Simulation summary

[r²SCAN-D4/SMD//B3LYP-D4] neutral aqueous hydrolysis of SiH(GeH₃)₂–GeH₃ (a cluster mimicking SiGe) at the Si–Ge bond, 3 further explicit waters, in pure water, associative path (remark: this method missed its lab check; the change with temperature is unreliable; ωB97M-V's barriers for Ge and SiGe are far above those from measured etch rates): log10 of the Eyring rate constant per bond (s⁻¹) in pure water at 80 °C = -5.5, log10 of the Eyring rate constant per bond (s⁻¹) in pure water at 160 °C = -3.6
[LC-ωPBE-D3(BJ)/SMD//B3LYP-D4] hydrolytic cleavage of the Si-Si bond of SiH₂(OH)-SiF₃ in liquid water (cluster model for Si), 3 further explicit waters, in pure water, associative path (remark: this method missed its lab check; the change with temperature is unreliable): log10 of the Eyring rate constant per bond (s⁻¹) in pure water at 80 °C = 2.4, log10 of the Eyring rate constant per bond (s⁻¹) in pure water at 160 °C = 2.9
[r²SCAN-D4/SMD//B3LYP-D4] cleavage of the Si–O bond by aqueous NH₂O⁻ in the Si(OSiH₃)F₂-OSiH₃ cluster model of SiO₂, 3 further explicit waters, etchant at 1 mol/L, associative path (remark: this method missed its lab check; the change with temperature is unreliable): common logarithm of the transition-state theory (TST) rate per bond per second in 1 molar etchant at 80 °C = 3.5
[LC-ωPBE-D3(BJ)/SMD//B3LYP-D4] Si–N bond rupture upon H₃PO₄ attack on the silicon nitride model compound Si(NHSiH₃)(OH)₂-NHSiH₃ in aqueous media, 3 further explicit waters, etchant at 1 mol/L, associative path (remark: this method missed its lab check; the change with temperature is unreliable; ωB97M-V's Si-N barriers are far below those from measured etch rates): common logarithm of the transition-state theory (TST) rate per bond per second in 1 molar etchant at 80 °C = 4.6, common logarithm of the transition-state theory (TST) rate per bond per second in 1 molar etchant at 160 °C = 4.0
[LC-ωPBE-D3(BJ)/SMD//B3LYP-D4] the aqueous cleavage of the Si-O bond of SiF3-OSi(NH2)3 (a cluster model of silicon oxynitride) by HF with H3O⁺, 3 further explicit waters, etchant at 1 mol/L, its parts already together, associative path (remark: this method missed its lab check; the change with temperature is unreliable): log10 k (Eyring, per bond, k in s⁻¹, 80 °C, 1 M preassociated etchant) = 6.6
[ωB97M-V/C-PCM//B3LYP-D4] the aqueous cleavage of the Si-O bond of Si(OH)2-O in the ring Si(OH)2O(SiH2O)3 (a cluster model of SiO2) by water (helped by H3PO4), 3 further explicit waters, etchant at 1 mol/L, associative path (remark: this method missed its lab check; the change with temperature is unreliable): common logarithm of the transition-state theory (TST) rate per bond per second in 1 molar etchant at 80 °C = -4.7, common logarithm of the transition-state theory (TST) rate per bond per second in 1 molar etchant at 160 °C = -3.8
[LC-ωPBE-D3(BJ)/SMD//B3LYP-D4] the aqueous cleavage of the Si-C bond of Si(OH)3-CH2SiH3 (a cluster model of SiC or SiCO) by HF, 4 further explicit waters, etchant at 1 mol/L, dissociative path (remark: this method missed its lab check; the change with temperature is unreliable): common logarithm of the transition-state theory (TST) rate per bond per second in 1 molar etchant at 80 °C = -12.3
[ωB97M-V/C-PCM//B3LYP-D4] water-induced silicon–oxygen bond rupture in a cluster model of P2O5–SiO2 glass, SiF₃-OPO(OH)₂, in aqueous media, 3 further explicit waters, in pure water, associative path (remark: this method missed its lab check; the change with temperature is unreliable): log10 of the Eyring rate constant per bond (s⁻¹) in pure water at 80 °C = 10.3, log10 of the Eyring rate constant per bond (s⁻¹) in pure water at 160 °C = 9.1
[PBE0-D3(BJ)/SMD//B3LYP-D4] NH₃-induced splitting of Zr(OH)₃-OZr(OH)₃ (ZrO₂ model cluster) at its Zr–O bond under aqueous conditions, 3 further explicit waters, etchant at 1 mol/L, a path on which the metal first binds the new group (remark: this method missed its lab check; the change with temperature is unreliable; the metal has fewer neighbors than in many solids, so may react far more easily than its film; the metal may hold too few waters; ωB97M-V's barriers on metals are below measured ones; forms with a further bridge, which can be much lower, were left out): common logarithm of the transition-state theory (TST) rate per bond per second in 1 molar etchant at 80 °C = 4.1
[ωB97M-V/C-PCM//B3LYP-D4] aqueous cleavage of the B-N bond of B(OH)2-NHBH2 (a cluster model of boron nitride) by HF, 3 further explicit waters, etchant at 1 mol/L, associative path (remark: this method missed its lab check; the change with temperature is unreliable): common logarithm of the transition-state theory (TST) rate per bond per second in 1 molar etchant at 80 °C = 0.8
[ωB97M-V/C-PCM//B3LYP-D4] the aqueous cleavage of the Si-N bond of Si(OH)3-NH2 (a cluster model of silicon nitride) by HF2⁻, 3 further explicit waters, etchant at 1 mol/L, associative path (remark: this method missed its lab check; the change with temperature is unreliable; ωB97M-V's Si-N barriers are far below those from measured etch rates): common logarithm of the transition-state theory (TST) rate per bond per second in 1 molar etchant at 80 °C = 5.6
[LC-ωPBE-D3(BJ)/SMD//B3LYP-D4] Ga-P bond oxidation in an aqueous medium with Cl₂ as the oxidizing agent (GaP represented by a Ga(OH)₂(H₂O)-PH₂ cluster), 3 further explicit waters, etchant at 1 mol/L, multistep oxidation (remark: this method missed its lab check; the change with temperature is unreliable; rough, as its top isn't a saddle; the metal has fewer neighbors than in many solids, so may react far more easily than its film; the metal may hold too few waters; ωB97M-V's barriers on metals are below measured ones): common logarithm of the transition-state theory (TST) rate per bond per second in 1 molar etchant at 80 °C = 10.5
[r²SCAN-D4/SMD//B3LYP-D4] Ge–Ge bond cleavage in GeH₂(GeH₃)-GeH₃ (Ge cluster model) by H2O, assisted by HF, in aqueous solution, 3 further explicit waters, etchant at 1 mol/L, direct path with no adduct (remark: this method missed its lab check; the change with temperature is unreliable; ωB97M-V's barriers for Ge and SiGe are far above those from measured etch rates): common logarithm of the transition-state theory (TST) rate per bond per second in 1 molar etchant at 80 °C = -12.9
[DLPNO-CCSD(T)/CBS//B3LYP-D4 plus ωB97M-V/SMD solvation] the aqueous oxidation of the Si-Sn bond of SiH3-SnH3 (a cluster model of SiGeSn) by HO2⁻, 3 further explicit waters, etchant at 1 mol/L, multistep oxidation (remark: this method missed its lab check; the change with temperature is unreliable): common logarithm of the transition-state theory (TST) rate per bond per second in 1 molar etchant at 80 °C = 6.3
[DLPNO-CCSD(T)/CBS//B3LYP-D4 plus ωB97M-V/SMD solvation] Si nitride Si-N bond cleavage by OH⁻ (SiF₃-NH₂ cluster, aqueous phase), 3 further explicit waters, etchant at 1 mol/L, associative path (remark: this method missed its lab check; the change with temperature is unreliable; ωB97M-V's Si-N barriers are far below those from measured etch rates): common logarithm of the transition-state theory (TST) rate per bond per second in 1 molar etchant at 80 °C = 5.0
[ωB97M-V/C-PCM//B3LYP-D4] silicon oxidation by aqueous H₂O₂ in the cluster approximation (Si-Si bond of Si(SiH₃)(OH)₂-SiH₃), 3 further explicit waters, etchant at 1 mol/L, multistep oxidation (remark: this method missed its lab check; the change with temperature is unreliable): common logarithm of the transition-state theory (TST) rate per bond per second in 1 molar etchant at 80 °C = -1.9
[PBE0-D3(BJ)/SMD//B3LYP-D4] H₃PO₄-assisted hydrolysis of the Si–N bond in the silicon nitride cluster model Si(OH)₂F-NHSiH₃ in aqueous solution, 3 further explicit waters, etchant at 1 mol/L, associative path (remark: this method missed its lab check; the change with temperature is unreliable; ωB97M-V's Si-N barriers are far below those from measured etch rates): common logarithm of the transition-state theory (TST) rate per bond per second in 1 molar etchant at 80 °C = 5.7, common logarithm of the transition-state theory (TST) rate per bond per second in 1 molar etchant at 160 °C = 5.0
[LC-ωPBE-D3(BJ)/SMD//B3LYP-D4] Al–N bond cleavage by aqueous HF in [Al(OH)₃–NH₂]⁻ (a cluster model of AlN in alkaline solution), 3 further explicit waters, etchant at 1 mol/L, a path on which the metal first binds the new group (remark: this method missed its lab check; the change with temperature is unreliable; the metal has fewer neighbors than in many solids, so may react far more easily than its film; the metal may hold too few waters; ωB97M-V's barriers on metals are below measured ones): common logarithm of the transition-state theory (TST) rate per bond per second in 1 molar etchant at 80 °C = 10.6
[PBE0-D3(BJ)/SMD//B3LYP-D4] splitting of Si(CH₃)₃–OSiH₃ (a cluster mimicking low-k organosilica) at the Si–O bond by H₃PO₄ under aqueous conditions, 3 further explicit waters, etchant at 1 mol/L, direct path with no adduct (remark: this method missed its lab check; the change with temperature is unreliable): common logarithm of the transition-state theory (TST) rate per bond per second in 1 molar etchant at 80 °C = -4.2, common logarithm of the transition-state theory (TST) rate per bond per second in 1 molar etchant at 160 °C = -2.8
[ωB97M-V/C-PCM//B3LYP-D4] aqueous-phase Zr–O bond scission by HF + H₃O⁺ in the ZrO₂ model cluster Zr(OH)₃-OZr(OH)₃, 3 further explicit waters, etchant at 1 mol/L, its parts already together, a path on which the metal first binds the new group (remark: this method missed its lab check; the change with temperature is unreliable; the metal has fewer neighbors than in many solids, so may react far more easily than its film; the metal may hold too few waters; ωB97M-V's barriers on metals are below measured ones; forms with a further bridge, which can be much lower, were left out): log10 k (Eyring, per bond, k in s⁻¹, 80 °C, 1 M preassociated etchant) = 4.2
[ωB97M-V/C-PCM//B3LYP-D4] Ge-Ge cleavage by HF₂⁻(aq) in SiGe modeled as the Ge(SiH₃)₂(OH)-GeH₃ cluster, 3 further explicit waters, etchant at 1 mol/L, direct path with no adduct (remark: this method missed its lab check; the change with temperature is unreliable; ωB97M-V's barriers for Ge and SiGe are far above those from measured etch rates): common logarithm of the transition-state theory (TST) rate per bond per second in 1 molar etchant at 80 °C = -8.9
[r²SCAN-D4/SMD//B3LYP-D4] H₃PO₄-induced splitting of Zr(OH)₃-OZr(OH)₃ (ZrO₂ model cluster) at its Zr–O bond under aqueous conditions, 3 further explicit waters, etchant at 1 mol/L, a path on which the metal first binds the new group (remark: this method missed its lab check; the change with temperature is unreliable; the metal has fewer neighbors than in many solids, so may react far more easily than its film; the metal may hold too few waters; ωB97M-V's barriers on metals are below measured ones; forms with a further bridge, which can be much lower, were left out): common logarithm of the transition-state theory (TST) rate per bond per second in 1 molar etchant at 80 °C = 3.2, common logarithm of the transition-state theory (TST) rate per bond per second in 1 molar etchant at 160 °C = 4.5
[LC-ωPBE-D3(BJ)/SMD//B3LYP-D4] Ga-As hydrolysis step in acidic wet etching of GaAs (modeled by the GaCl₂(H₂O)-AsH₂ cluster) with aqueous H₃O⁺, 3 further explicit waters, etchant at 1 mol/L, hydrolysis (remark: this method missed its lab check; the change with temperature is unreliable; the metal has fewer neighbors than in many solids, so may react far more easily than its film; the metal may hold too few waters; ωB97M-V's barriers on metals are below measured ones): common logarithm of the transition-state theory (TST) rate per bond per second in 1 molar etchant at 80 °C = 3.6, common logarithm of the transition-state theory (TST) rate per bond per second in 1 molar etchant at 160 °C = 3.4
[PBE0-D3(BJ)/SMD//B3LYP-D4] aqueous-phase Si–O bond scission by HF + H₃O⁺ in the SiO₂ model cluster Si(OH)₃-OSiF₃, 3 further explicit waters, etchant at 1 mol/L, its parts already together, associative path (remark: this method missed its lab check; the change with temperature is unreliable): log10 k (Eyring, per bond, k in s⁻¹, 80 °C, 1 M preassociated etchant) = 3.7